DFT results

| Crystal | Symmetry | System | Theory | Result | observed |
|---|---|---|---|---|---|
| GaSb with 12% AlSb, doped with 10^19.8 cm⁻³ Zn, grown at 700 °C with anion share 0 | - | - | Our DFT code (r2SCAN) | log₁₀(p/cm⁻³) 19.88; acceptor energy level 0.0134 eV; log₁₀ of the charge carried by compensating defects in e per cm³ 13.21; log10 dopant solubility [cm^-3] 20.37; chemical potential excess over saturation -0.283 eV | - |
| Si-I | - | - | TASK | calculated band gap Eg 1.0 eV | band gap = 1.11 eV (cubic) |
| W₈Ti₄B₁₆H | Cm, monoclinic | treated as non-magnetic | r²SCAN | formation energy per atom -0.6 eV per atom | - |
| RuCo₂Zr₃Sb₃ | I4̄m2, tetragonal | - | DFT-LDA | mass per unit volume 8.51 g/cm^3; DOS at the Fermi level 0.87 per eV per atom | - |
| three-coordinate oxygen vacancy neighboring scandium in HfO₂ at a relative chemical potential Δμ(O) of −4 eV | - | - | VASP (PBEsol, Makov-Payne) | relaxation energy (1st e⁻) 1.04 eV; optical detrapping energy of the first captured electron 2.15 eV; binding energy Eb 0.920 eV | - |
| InTl₂LiCl₆(110) surface | Fm3̄m, cubic | against: GaAs | HSE06, with the vacuum from r2SCAN+rVV10 | HSE06 ionization potential 8.29 eV; EA (HSE06) 3.92 eV | - |
| AgTlI₂ | I4/mcm, tetragonal | - | r2SCAN+rVV10 | magnetization M 0.0 μB/atom | - |
| Si(111) terminated with 2/3 Br and 1/3 NC | - | - | VASP (HSE06) | ionization energy 6.83 eV; electron affinity 5.66 eV | - |
| Zr2TlN | P63/mmc | - | r2SCAN+rVV10 | mean atomic volume 18 Å³ per atom | - |
| Os₂LaB₂ | Fddd, orthorhombic | - | r²SCAN | mass per unit volume 11.69 g/cm^3; energy relative to competing phases -69 meV atom⁻¹; energy of cohesion 6.99 eV per atom; DOS at the Fermi level 0.31 per eV per atom | - |
| HgCaO₂ | R3̄m, rhombohedral | - | r²SCAN | magnetization M 0.0 μB/atom | - |
| Os(0001) (ε = −1.5%, T = 75 °C, p = 100 Pa) | - | - | VASP (RPBE) | lowest swap energy with the first subsurface layer 0.00 eV; Ea(O + H) 1.44 eV; forward activation energy of the OH + H step 0.91 eV; log10 of the surface cleaning time in seconds 7.78 | - |